amorphous In-Ga-Zn oxide (In:Ga:Zn = 5:1:3), O atom (bonded to 4 In at 2.15 to 2.35 Å), defect-free, quenched sample 1 by HSE06 on r2SCAN geometries (remark: such values missed their lab check; a learned potential made the glass) => C_Q (e²qQ/h) of ¹⁷O 2.65 MHz
low-density amorphous InGaZnO4 (5.24 g/cm³), In atom (with a share of the trapped electrons; neighbours O at 2.27, 2.41 and 2.46 Å; nearest metal Ga at 3.30 Å; 2.51 Å from the defect) at interstitial H (charge -1; as a hydroxyl; nearest metals Zn at 2.5 Å, In at 2.5 Å, In at 2.6 Å, Zn at 2.6 Å and In at 3.6 Å) by LAK ΔSCF on r2SCAN geometries (remark: not checked against measurements; a learned potential made the glass; metals trap two of the electrons, and in HSE06 such forms are almost never as stable as charge +1; includes a lasting rearrangement of the glass; without the cell's charged background, about 0.2 eV higher per unit of positive charge) => In 3d chemical shift in binding energy, referenced to the average of all In sites in the defect-free film -0.17 eV
the aqueous oxidation of the Si-H bond of Si(GeH3)(SiH3)2-H (a cluster model of SiGe) by H2O2, 3 further explicit waters, etchant at 1 mol/L, one-step oxidation by ωB97M-V/C-PCM//B3LYP-D4 (remark: this method missed its lab check; B3LYP-D4 and ωB97M-V disagree, so the saddle may be misplaced; probably too high, as this functional overestimates saddles with a long O-O bond) => Gibbs energy of activation at 25 °C taken as the largest increase from the reactants or any preceding minimum 189.0 kJ/mol, lg(k/s⁻¹) per bond from Eyring theory at 25 °C and c(etchant) = 1 mol/L -20.3
gaseous V(OH)3⁺, doublet, cation of: trihydroxovanadium by ωB97X-D3(BJ) => zero point energy (ZPE) 1.058 eV, lowest normal-mode frequency (harmonic) 49 cm⁻¹, highest vibrational frequency in the harmonic approximation 3847 cm⁻¹
zinc-blende GeSi [F-43m], Cu on Ge's site, ordered model, charge -1, no free-carrier scattering, 1e20 defects/cm³ by r2SCAN + T-matrix and Boltzmann transport (remark: this method missed its lab check on dopants that give free carriers; rough, as its electronic state depends on the k-points; the real, disordered material conducts heat much less well; sensitive to a small gap between the defect's levels) => lattice thermal conductivity at 300 K with defect scattering from the mass difference only 124 W m⁻¹ K⁻¹, lattice thermal conductivity at 300 K with defect scattering from force-constant changes only 29.0 W m⁻¹ K⁻¹
surface reaction SiH2N(C(CH3)(NCH3))(CH3)(ads) → SiHN(C(CH3)(NCH3))(CH3)(ads) + H(ads) on NiSi2(111) with Si termination by RPBE//rev-vdW-DF2 (remark: not checked against measurements) => reaction energy relative to isolated adsorbed species, without coadsorbate interactions -0.03 eV
columbium [Im-3m], freestanding 2.99 nm (100) film, 18 atomic layers by RPBE on rescaled r2SCAN geometries => Fermi-level DOS per atom 1.32 states/(eV atom)
gaseous Rh(OAc), name: (acetato)rhodium by binary-encounter-Bethe (BEB) theory on Hartree-Fock orbitals with an ωB97M-V threshold (remark: not checked against measurements; Hartree-Fock's electronic state may differ from DFT's) => peak electron-impact total ionization cross section (TICS) 13.1 Å², energy of the electron-impact ionisation cross-section maximum 86 eV
4H-SiC [P63mc], Ag on Si's site, 4H polytype, hexagonal (h) Si site, neutral, 3 unpaired electrons, averaged over directions by HSE06 (partly with r2SCAN force constants) + T-matrix and Boltzmann transport (remark: the same calculation in r2SCAN missed its lab check; leaves out scattering by the defect's spin or reorientation; from a small supercell, whose images affect the defect strongly) => lattice thermal conductivity at 300 K for a defect concentration of 1 × 10¹⁷ cm⁻³ 465 W m⁻¹ K⁻¹, phonon heat conductivity for 1 × 10¹⁸ defects per cubic centimetre at 300 K 433 W m⁻¹ K⁻¹, κ_L at 300 K with 1 × 10¹⁹ defects/cm³ 337 W m⁻¹ K⁻¹, κ_L at 300 K with 1 × 10²⁰ defects/cm³ 164 W m⁻¹ K⁻¹
a-In-Ga-O (cation ratio In:Ga = 1:2), Ga atom (bonded to 5 O and 1 H; to 6 O without the defect; 1.83 Å from the defect) at an O vacancy holding two H (charge 0; as two H on metals; the missing O was bonded to 4 Ga; nearest metals Ga at 1.6 Å, Ga at 2.1 Å, Ga at 2.3 Å, Ga at 2.3 Å and Ga at 3.2 Å) by r²SCAN (remark: not checked against measurements; a learned potential made the glass; with the core hole its sign may differ) => Ga 1s BE shift (initial state only) vs. mean Ga BE of the defect-free film 0.11 eV, initial-state chemical shift of the Ga 1s XPS binding energy from the same atom's defect-free value 0.23 eV
gaseous GaMe(NH2), name: amido(methyl)gallium by binary-encounter-Bethe (BEB) theory on Hartree-Fock orbitals with an ωB97M-V threshold (remark: not checked against measurements) => σ_ion (total, electron impact, 50 eV) 8.37 Å², σ_ion (total, electron impact, 70 eV) 8.80 Å², σ_ion (total, electron impact, 100 eV) 8.56 Å², σ_ion (total, electron impact, 200 eV) 6.90 Å², σ_ion (total, electron impact, 500 eV) 4.23 Å², σ_ion (total, electron impact, 1000 eV) 2.65 Å²
a rearranged form of fluorinated rutile TiO2(110), with terminal F and bridging F, after replacing 0.9 O per nm² by 2 F each, 1.15 nm² cell by r2SCAN+rVV10 (remark: from a provisional projection; sensitive to the slab's thickness) => initial mean ICOHP of intact Ti–O backbonds, surface Ti later bonded to 1 added F -4.44 eV, back-bond strength as mean ICOHP after modification, intact Ti–O bonds of surface Ti bonded to 1 added F -4.59 eV
Ge(100)(2×1) with two H atoms per dimer (one on each Ge), etch step (*Ge)GeH3 + H(g) → *Ge• + GeH4(g) (H• breaking the last Ge-Ge back bond; once the site has reacted with 2 H2), 1.28 nm² cell by RPBE//r2SCAN+rVV10 (remark: not checked against measurements; may include the relief of strain in an etched pit) => E(separated products) − E(separated reactants) -2.06 eV, relative energy of the adsorbed product state (separated reactants = 0) -1.89 eV, energy required to desorb the volatile reaction product -0.17 eV
LuAu2 [I4/mmm] by r2SCAN + Boltzmann transport with electron-phonon scattering (remark: this method missed its lab check on Hall coefficients for a constant mean free path) => ordinary low-field Hall coefficient R_H for B ∥ a at 295 K (negative for electrons) -1.87 ×10⁻¹⁰ m³/C, initial slope dρ_H/dB of the ordinary Hall resistivity at 295 K for B ∥ c (negative if electron-like) 2.26 ×10⁻¹⁰ m³/C, low-field ordinary Hall constant at 295 K, averaged over field directions (positive if hole-like) -0.491 ×10⁻¹⁰ m³/C, μ_Hall (295 K, e-ph scattering only, from direction-averaged quantities) 6.1 cm² V⁻¹ s⁻¹
Sc-doped wurtzite AlN with Sc on 4.17% of cation sites, stress-free, one quasi-random Al46Sc2N48 cell by DFT-LDA (remark: the same calculation in r2SCAN+rVV10 missed its lab check) => square of the thickness-mode electromechanical coupling factor k_t 9.2 %
reaction Mo(N(CH3)2)3(NH2)* → Mo(N(CH3)2)2(NH2)* + N(CH3)2* on Mo/N-terminated β-Mo2N(001) by optB88-vdW//rev-vdW-DF2 (remark: this method puts whole depositions too far uphill) => reaction energy relative to isolated adsorbed species, without coadsorbate interactions -0.14 eV